According to ωB97M-V//ωB97X-D3(BJ), gaseous TiCl3(hmds) (name: (bis(trimethylsilyl)amido)trichlorotitanium) has a positive-ion energy change on relaxing from the neutral's geometry of -0.60 eV and a negative-ion energy change on relaxing from the neutral's geometry of -0.72 eV.
At the ωB97M-V//ωB97X-D3(BJ) level, the reactant complex of the gas-phase protolysis Ni(tmeda)ClF + HF → Ni(tmeda)F2 + HCl (triplet; tmeda: tetramethylethylenediamine) (remark: not checked against measurements) shows an enthalpy relative to the separated reactants at 298 K of -72.8 kJ/mol.
According to LDA on rescaled PBEsol geometries, the A step (close-packed, with a square microfacet) on the Ti-ended (111) surface of titanium nitride (TiN) (space group #225) (step one layer high on vicinal (112) (terraces 6.9 Å), unreconstructed, termination second lowest in PBEsol energy at midway chemical potentials, lowest-coordinated atom Ti with 3 neighbours, 0.33 more N atoms per period than bulk and terraces) (remark: the same calculation in r2SCAN+rVV10 missed its lab check; the unreconstructed terrace may be unstable against steps) has a step formation energy per period at chemical potentials midway between the elemental limits of -424 meV, an E_step per unit length (μ midway between the pure-element limits) of -143.2 meV/Å, a step formation energy per period in the Ti-rich limit (μ_Ti of pure Ti) of 303 meV and a step formation energy per period in the N-rich limit (μ_N of pure N) of -1150 meV.
According to HSE06, a Si dangling bond (backed by three Si, a model of the Pb1 centre) with Sb in place of the Si near the interface of Si4O5N2 on Si(001) (1.1 Å into the Si from interface 2) (remark: one site in one model) has a M_tot (spin) for charge state 0 of 0.00 μB, a d_min of the Sb atom (bond to Si, q = 0) of 2.529 angstrom and a net atomic charge on the Sb atom from IAO population analysis, charge state 0 of 0.07 e.
At the PBE0-D3(BJ)/SMD//B3LYP-D4 with no outer waters level, the ligand substitution reaction [Rh(NH₃)(H₂O)₅]³⁺ + NH₃ → [Rh(NH₃)₂(H₂O)₄]³⁺ + H₂O in water (remark: the same calculation in ωB97M-V/SMD missed its lab check; the method's mean absolute error on like measurements is 10.0 log units) shows a log10 of the association constant at 25 °C of 15.5.
According to HSE06 (partly with r²SCAN force constants) + T-matrix, Li on In's site in zinc-blende InAs (space group F-43m) (charge -2) (remark: not checked against measurements; the defect's scattering is probably a little low; a charged defect's resonance can depend on the cell's size; the change in the bonds probably reaches beyond the atoms calculated) has a lowest resonant phonon-scattering frequency, sharp or broad, from the scattering phase shifts of 2.4 THz.
At the r²SCAN-D4/SMD//B3LYP-D4 level, the aqueous oxidation of the Si-H bond of Si(OSiH₃)₂(SiH₃)-H (a cluster model of silicon's native oxide) by H₂O₂ with HF (3 extra explicit water molecules, etchant 1 M with components pre-complexed, non-lowest alternative, concerted one-step oxidation) (remark: this method missed its lab check) shows a ΔG‡ at 25 °C (maximum rise in G from the reactants or any prior minimum) of 87.8 kJ/mol.
At the HSE06 on r²SCAN geometries level, an In atom (bonded to 6 O at 2.10 to 2.44 Å) in amorphous oxide of In and Zn in the atomic ratio 5:1 (pristine structure from quench run 7) (remark: such values missed their lab check, which had only other elements; a learned potential made the glass) shows a ¹¹⁵In NMR quadrupolar coupling parameter C_Q of -248 MHz.
According to CCSD(T)//ωB97X-D3(BJ), the gas-phase dissociative electron attachment e⁻ + MoCl4Br → MoCl3Br⁻ + Cl (remark: not checked against measurements; a large triples correction) has a 0 K thermochemical threshold energy of -0.98 eV.
According to r2SCAN, interstitial boron diffusion in molybdenum nitride (MoN) (space group #62) (stable site: B on an N site with the N kicked out, topmost saddle of the 3D hopping network, B next to 2 N) (remark: rough, from a coarse k-mesh) has a relaxation volume of 10.8 Å^3.
At the r²SCAN + T-matrix and Boltzmann transport level, an arsenic-for-silicon substitution (As_Si) in β-Si₃N₄ (1×10²⁰ cm⁻³ defects in the -3 charge state, As displaced on relaxation into an interstitial–vacancy-like pair, without phonon–carrier scattering) (remark: this method missed its lab check on dopants that give free carriers; the defect's scattering is probably a little low; this method makes the pure crystal's conductivity far too high) shows an avg. phonon-defect relaxation rate 1/τ_def (f = 2 THz) of 2.0 ns⁻¹, an avg. phonon-defect relaxation rate 1/τ_def (f = 3 THz) of 170 ns⁻¹, an avg. phonon-defect relaxation rate 1/τ_def (f = 4 THz) of 190 ns⁻¹, an avg. phonon-defect relaxation rate 1/τ_def (f = 6 THz) of 200 ns⁻¹, an avg. phonon-defect relaxation rate 1/τ_def (f = 8 THz) of 230 ns⁻¹ and an avg. phonon-defect relaxation rate 1/τ_def (f = 12 THz) of 200 ns⁻¹.
At the DD-PBE0 on HSE06 geometries level, Hf on Y's site next to a vacancy of O in cubic Y2O3 (space group Ia-3) (charge 0, spin 1/2, on the Y site with 6 O at a mean 2.28 Å, about C1 symmetry, nucleus: Y with 5 O at 2.24 to 2.35 Å, with the most spin) (remark: hardly checked against measurements for such a metal; the orbital term is left out, and may be large; the isotropic part lacks core polarization) shows a ⁸⁹Y isotropic hyperfine coupling constant of -25.6 MHz and an A_dip(⁸⁹Y) (A∥ = A_iso + 2A_dip) of -4.23 MHz.
According to PBEsol on HSE06 geometries, a beryllium–zirconium defect pair (Be_Al–Zr_Al) in w-AlN (charge +1, spin 1/2, about C1 symmetry, nucleus: Al with 4 N at 1.87 to 1.90 Å, 1.89 Å from the atom with the most spin, the lower in isotropic coupling's size of 2 such) (remark: the isotropic part lacks core polarization) has an isotropic hyperfine parameter a for ²⁷Al of -21.2 MHz and a ²⁷Al anisotropic hyperfine constant b (A∥ = a + 2b) of 0.76 MHz.
At the optB88-vdW//rev-vdW-DF2 level, the reaction HCOOH* → COOH* + H* on Ru(0001) precovered with 2.9 PF3 per nm² (1.02 nm² cell) (remark: not checked against measurements) shows a ΔE_r (each adsorbed species calculated separately) of -0.52 eV.
According to PBEsol on r²SCAN geometries, amorphous TiB₂ with one Ti atom replaced by Y (averaged over the different sites) (remark: not checked against measurements; a learned potential made the glass) has a substitutional defect formation energy (bulk Y and bulk Ti reservoirs) of 1.70 eV.
According to HSE06 on r²SCAN+rVV10 geometries, Be and Hf co-doped wurtzite AlN (12.5% and 12.5% of cation sites, respectively) (zero pressure, single Al₃₆Be₆Hf₆N₄₈ SQS realization, uniform (no nucleation or domain walls) switching through the layered hexagonal structure) has a theoretical band gap (at the transition state) of 2.59 eV.